Crystal  Space group  Case  Functional  Remark  Result
rhombohedral LiNbO3  R3c, no. 161  Ce replacing Li (Ce_Li)  r2SCAN with HSE06 band edges  such peaks were too low in GaN; not checked against measurements  luminescence band maximum for radiative capture of a hole by the defect with charge +2 2.37 eV
HfZrO4  P-1  interstitial P, an ordered alloy  r2SCAN with HSE06 band edges  a lower state may be missing; such peaks were too low in GaN  luminescence band maximum for radiative capture of a hole by the defect with charge -3 2.88 eV
cubic CaF2  -  Ti replacing Ca (Ti_Ca)  r2SCAN with HSE06 band edges  such peaks were too low in GaN; this method missed its lab check on levels  emission peak energy for radiative electron capture in charge state +2 3.74 eV
2H-WS2  P63/mmc  B on W's site  r2SCAN+rVV10 with HSE06 band edges  such peaks were too low in GaN; this method missed its lab check on levels  emission peak energy for radiative electron capture in charge state 0 1.09 eV
C  Fd-3m, no. 227  substitutional Se (Se_C)  r2SCAN with HSE06 band edges  an unsure finite-size correction; such peaks were too low in GaN  luminescence band maximum for radiative capture of a hole by the defect with charge +1 2.21 eV
beta-Si3N4  -  Cr in an interstitial position (Cr_i)  r2SCAN with HSE06 band edges  a lower state may be missing; such peaks were too low in GaN  emission peak energy for radiative electron capture in charge state +2 3.09 eV
3C-SiC  -  Au replacing C (Au_C)  r2SCAN with HSE06 band edges  an unsure finite-size correction; such peaks were too low in GaN  luminescence band maximum for radiative capture of a hole by the defect with charge +2 1.04 eV
ZrO2  Pca2_1, no. 29  Si in an interstitial position (Si_i)  r2SCAN with HSE06 band edges  a lower state may be missing; such peaks were too low in GaN  luminescence band maximum for radiative capture of a hole by the defect with charge +2 2.10 eV
HfO2  Pca21  Ca on Hf's site  r2SCAN with HSE06 band edges + a polaron self-interaction correction  a charge may not be stable; such peaks were too low in GaN  emission peak energy for radiative electron capture in charge state -1 3.83 eV
alpha-quartz SiO2  P3_221, no. 154  H replacing O (H_O)  r2SCAN with HSE06 band edges  such peaks were too low in GaN; this method missed its lab check on levels  luminescence band maximum for radiative capture of a hole by the defect with charge 0 3.26 eV
2H-WSe2  P6_3/mmc, no. 194  C in an interstitial position (C_i)  r2SCAN+rVV10 with HSE06 band edges  a lower state may be missing; such peaks were too low in GaN  emission peak energy for radiative electron capture in charge state 0 0.40 eV
monoclinic Ga2O3  -  Mn replacing Ga (Mn_Ga), Wyckoff letter i, multiplicity 4, bonded to 6 O, mean bond length 2.00 Å  r2SCAN with HSE06 band edges  such peaks were too low in GaN; this method missed its lab check on levels  luminescence band maximum for radiative capture of a hole by the defect with charge 0 1.63 eV
molybdenite (MoS2)  P6_3/mmc, no. 194  Al replacing Mo (Al_Mo)  r2SCAN+rVV10 with HSE06 band edges  the carriers may be the host's own; such peaks were too low in GaN; this method missed its lab check on levels  emission peak energy for radiative electron capture in charge state 0 1.01 eV
rutile TiO2  P4_2/mnm, no. 136  Au replacing Ti (Au_Ti)  r2SCAN with HSE06 band edges  such peaks were too low in GaN  emission peak energy for radiative electron capture in charge state +1 0.92 eV
cubic Y2O3  -  Ti in an interstitial position (Ti_i)  r2SCAN with HSE06 band edges  a lower state may be missing; an unsure finite-size correction; such peaks were too low in GaN  luminescence band maximum for radiative capture of a hole by the defect with charge +2 1.78 eV